{"compound": "LTO La2NiO4", "method": "r²SCAN+U", "ρ [g cm⁻³]": 6.96, "formation energy ΔE_cp relative to the most competing phases [meV per atom]": 10, "expt.": "La2NiO4 (Fmmm): density = 7.02 g/cm³ (powder, 298 K, from literature cell parameters, X-ray density)"}
{"compound": "CsUOCl4", "space_group": "P4/m, tetragonal", "method": "r²SCAN", "volume per atom [Å³ per atom]": 32}
{"compound": "cesium tungstate (Cs2WO4)", "space_group": "Pnma, orthorhombic", "method": "HSEsol", "volume per atom [Å³ per atom]": 23}
{"compound": "GdSeF", "space_group": "P4/nmm, tetragonal", "method": "r²SCAN", "maximum local magnetic moment [μ_B]": 6.93, "spontaneous magnetization [T]": 0.00, "energy gain of the FM state over the most stable alternative spin configuration [meV per magnetic atom]": -1}
{"compound": "Rb2LiScF6 (rubidium lithium scandium fluoride)", "space_group": "Fm-3m, cubic", "method": "PBE", "ΔE_f [eV per atom]": -3.3}
{"compound": "Mn-Au compound Mn2Au", "space_group": "P6/mmm, hexagonal", "method": "PBE", "ρ [g cm⁻³]": 11.54, "formation energy ΔE_cp relative to the most competing phases [meV per atom]": 177, "atomisation energy per atom [eV per atom]": 3.49, "Fermi-level density of states [per eV per atom]": 0.65}
{"compound": "beryllium sulphate (BeSO4)", "space_group": "Pc, monoclinic", "method": "PBE0", "ΔE_f [eV per atom]": -1.9, "expt.": "BeSO4 (I-4): formation enthalpy = -1205 kJ/mol, or -2.081 eV/atom (298 K)"}
{"compound": "Mn3Cl5 (manganese chloride)", "space_group": "P-3m1, trigonal", "method": "r²SCAN+U+rVV10", "maximum local magnetic moment [μ_B]": 4.49, "spontaneous magnetization [T]": 0.00, "energy gain of the FM state over the most stable alternative spin configuration [meV per magnetic atom]": -105}
{"compound": "NiCrS2 (nickel chromium sulfide)", "space_group": "R3m, rhombohedral", "method": "r²SCAN", "maximum local magnetic moment [μ_B]": 2.79, "spontaneous magnetization [T]": 0.39, "magnitude of the spin polarisation P at the Fermi energy [%]": 77, "energy gain of the FM state over the most stable alternative spin configuration [meV per magnetic atom]": 24}
{"compound": "Li-Sc-Cu-Ga compound LiScCuGa", "space_group": "F-43m, cubic", "method": "HSE06 with spin-orbit coupling", "difference between the direct and fundamental band gaps (HSE06+SOC) [eV]": 0.70, "HSE06 band gap reduction due to spin-orbit coupling [eV]": 0.00}
{"compound": "RuRh2B3 (ruthenium rhodium boride)", "space_group": "P63/mmc, hexagonal", "method": "r²SCAN", "volume per atom [Å³ per atom]": 10}
{"compound": "Sc-Mn-Co-Ru compound ScMnCoRu", "space_group": "F-43m, cubic", "method": "r²SCAN", "ρ [g cm⁻³]": 7.44, "atomisation energy per atom [eV per atom]": 4.80, "Fermi-level density of states [per eV per atom]": 0.537}
{"compound": "Rb3Mn2Pd2F12 (rubidium manganese palladium fluoride)", "space_group": "Pmm2, orthorhombic", "method": "r²SCAN+U", "remark": "the magnetic order is undecided", "magnetic moment [μB/atom]": 0.5}
{"compound": "CoV2O5 (cobalt vanadium oxide)", "space_group": "C2/c, monoclinic", "method": "r²SCAN+U", "maximum local magnetic moment [μ_B]": 2.60, "spontaneous magnetization [T]": 0.60, "energy gain of the FM state over the most stable alternative spin configuration [meV per magnetic atom]": 6.3}
{"compound": "AgScS2", "space_group": "R-3m", "method": "HSE06", "calculated E_g^dir [eV]": 2.93}
{"compound": "La2MgTcO6 (lanthanum magnesium technetium oxide)", "space_group": "P21/c, monoclinic", "method": "r²SCAN", "ΔE_f [eV per atom]": -3.0}
{"compound": "CsNa3TiS4", "space_group": "P-43m", "method": "an optimally tuned hybrid with spin-orbit coupling", "calculated band gap [eV]": 5.3}
{"compound": "SrNi6C2 (strontium nickel carbide)", "space_group": "Fd-3m, cubic", "method": "r²SCAN+rVV10", "ΔE_f [eV per atom]": 0.0}
{"compound": "orthorhombic CuS", "space_group": "Cmcm", "method": "PBE", "ΔE_f [eV per atom]": -0.2, "expt.": "CuS (P63/mmc): formation enthalpy = -53.1 kJ/mol (298 K)"}
{"compound": "SrBe3O4 (strontium beryllium oxide)", "space_group": "P-62c, hexagonal", "method": "AFQMC on cohesion (against r²SCAN)", "ΔE_coh (AFQMC − DFT) [eV per atom]": -0.13}
{"compound": "potassium tetrafluoroferrate(III) (KFeF4)", "space_group": "Cmc21, orthorhombic", "method": "PBE", "ρ [g cm⁻³]": 2.99, "formation energy ΔE_cp relative to the most competing phases [meV per atom]": 13, "atomisation energy per atom [eV per atom]": 4.19}
{"compound": "CoAs2", "space_group": "Pbca", "method": "r²SCAN", "ΔE_f [eV per atom]": -0.2, "expt.": "CoAs2 (marcasite, Pnnm): formation enthalpy = -0.318 eV/atom (298 K)"}
{"compound": "Sr2FeOsO6", "space_group": "P21/c", "method": "r²SCAN", "magnetic moment [μB/atom]": 0.0}
{"compound": "yttrium pyrogermanate (Y2Ge2O7)", "space_group": "C2/m, monoclinic", "method": "r²SCAN", "magnetic moment [μB/atom]": 0.0}